Simulation summary

## vanadium iron ruthenium silicide (VFeRuSi) (F-43m)
r²SCAN+rVV10 results
E_form: -0.5 eV atom⁻¹

## lithium strontium tin selenide (Li2SrSnSe4) (I-42m)
HSEsol results
E_form: -1.3 eV atom⁻¹

## NH4Cl3 (R3m)
rev-vdW-DF2 results
E_form: -0.5 eV atom⁻¹

## HfS2 (P63/mmc)
r²SCAN+D4 results
E_form: -1.6 eV atom⁻¹

## sodium copper sulfide (NaCuS) (Cmme)
HSE06 results
E_form: -0.7 eV atom⁻¹

## Cs2Zn3N2S (P-1)
r2SCAN results
E_form: -0.4 eV atom⁻¹

## BaLuCuSe3 (Cmcm)
r2SCAN results
E_form: -1.8 eV atom⁻¹

## K2NbWO6 (Fm-3m)
PBE results
E_form: -2.3 eV atom⁻¹

## La2CuNiO5 (C2/m)
r2SCAN results
E_form: -2.5 eV atom⁻¹

## strontium cadmium antimonide (SrCdSb2) (Pnma)
r2SCAN results
E_form: -0.7 eV atom⁻¹

## chromium tungsten oxide (Cr2WO6) (P-31c)
PBE results
E_form: -2.0 eV atom⁻¹

## Rb2Si3Cl14 (P-42m)
r²SCAN+rVV10 results
E_form: -1.6 eV atom⁻¹

## manganese zirconium tungsten iodide (MnZrW2I12) (P2/m)
r²SCAN+U+rVV10 results
E_form: -0.6 eV atom⁻¹

## thallium lead fluoride (TlPbF3) (Pnma)
r²SCAN+rVV10 results
E_form: -2.3 eV atom⁻¹

## Fr4TlIBr4 (Cmcm)
r²SCAN+rVV10 results
E_form: -1.7 eV atom⁻¹

## rubidium calcium antimonide (RbCaSb) (P4/nmm)
r²SCANh results
E_form: -1.0 eV atom⁻¹